We ran r2SCAN+rVV10 on Ga3S7 (space group Cc) and found that its density is 3.08 g/cm³, its energy above competing phases is 22 meV/atom and its cohesive energy is 3.65 eV/atom. We ran r2SCAN on Mn2Pd (space group Cmcm, #63) and found that its largest atomic moment is 3.90 μB, its magnetisation is 0.00 T, its size of the spin polarisation at Fermi level is 0.00 % and its lead of parallel spins over the best other order is -225 meV per magnetic atom. When HfSnWSe6 (space group P-1, #2) is calculated with r2SCAN+rVV10, the formation energy is -0.81 eV per atom. When the (104) surface of Ni3Pd4Ag (space group P4/mmm) is calculated with r2SCAN, the work function is 4.69 eV. When the (100) surface of Na3Ni7Al6O24 (space group Amm2) is calculated with r2SCAN (remark: perhaps lowered by a distortion), the surface energy is 0.61 J/m². When willemite-II silicon nitride (compare: structure) is calculated with PBEsol against the same structure relaxed again, the energy in PBEsol above the lower structure in its try's report is 84 meV per atom. When Mo4Si (space group P213, #198) is calculated with r2SCAN, the net magnetic moment is 0.00 μB per atom. We ran MS2 on HfNbS (space group P4/nmm, #129) and found that its formation energy is -1.00 eV per atom. When TiW4SiB2 (space group I4/mcm, #140) is calculated with r2SCAN, the density is 13.87 g/cm³, the energy above competing phases is -16 meV/atom, the cohesive energy is 7.19 eV/atom and the states at Fermi level is 0.34 per eV per atom. When HfMnB4 (space group P6/mmm, #191) is calculated with r2SCAN, the volume is 8.9 Å³ per atom. When FeCoRhSbAs4 (space group P21/c, #14) is calculated with r2SCAN+rVV10 (remark: the magnetic order is undecided), the largest atomic moment is 2.83 μB, the magnetisation is 0.25 T, the size of the spin polarisation at Fermi level is 23 % and the lead of parallel spins over the best other order is 0.0 meV per magnetic atom. When CoFeScO4 (space group R3m, #160) is calculated with r2SCAN+U, the gain of a spin spiral over the lowest collinear order is 6.1 meV per magnetic atom, the twist of the spin spiral is 347 ° per nm, the period of the spin spiral is 10 Å and the angle from collinear of the spiral's nearest spins that turn is 57 °.